crystal & system & functional & remark & bond strength (BDE, 0 K) [eV] \\
\hline
gas-phase dissociation Al(EtCp)Me2 → Al(EtCp)Me + CH3 & - & B2GP-PLYP-D3(BJ)//ωB97X-D3(BJ) & not checked against measurements & 3.23 \\
cleavage of the SiF(OH)–OH bond in gas-phase SiF(OH)$_2$ & - & PBE0-D3(BJ)//ωB97X-D3(BJ) & not checked against measurements & 3.43 \\
C$_2$F$_3$Br → CFBrCF + F (gas phase) & parent molecule: bromotrifluoroethylene & B2GP-PLYP-D3(BJ)//ωB97X-D3(BJ) & not checked against measurements & 5.35 \\
gas-phase dissociation Ni(EtCp)F → NiF + EtCp & - & r2SCAN-D4//ωB97X-D3(BJ) & not checked against measurements; an electronic state is unsure & 3.85 \\
gas-phase dissociation GaMe2(CH2Ph) → GaMe(CH2Ph) + CH3 & - & r2SCAN-D4//ωB97X-D3(BJ) & not checked against measurements & 2.92 \\
gas-phase dissociation AsH2(NHMe) → AsH(NHMe) + H & - & ωB97M-V//ωB97X-D3(BJ) & not checked against measurements & 2.87 \\
the gas-phase dissociation BH2I → BH2 + I & - & PBE0-D3(BJ)//ωB97X-D3(BJ) & not checked against measurements & 3.72 \\
the gas-phase dissociation HfCl3(OCH2CF3) → HfCl3 + OCH2CF3 & - & PBE0-D3(BJ)//ωB97X-D3(BJ) & not checked against measurements & 5.20 \\
cleavage of the BH$_2$–CF$_3$ bond in gas-phase BH$_2$(CF$_3$) & - & CCSD(T)//ωB97X-D3(BJ) & not checked against measurements & 4.42 \\
gas-phase dissociation HfCl(OMe)3 → HfCl(OMe)2 + OCH3 & - & r2SCAN-D4//ωB97X-D3(BJ) & not checked against measurements & 4.94 \\
cleavage of the Hf(OH)–OH bond in gas-phase Hf(OH)$_2$ & - & PBE0-D3(BJ)//ωB97X-D3(BJ) & not checked against measurements & 5.46 \\
AlHF → AlH + F (gas phase) & - & ωB97M-V//ωB97X-D3(BJ) & not checked against measurements & 5.12 \\